## Ta4MnNb5Ni2 [C2/m, No. 12]
BEEF-vdW results
remark: doubtful: it includes the strain energy of another functional's geometry
alloy formation enthalpy from the R-3m parent compounds Ta2Nb3Ni and Ta2Mn3Ni: 20.27 meV atom⁻¹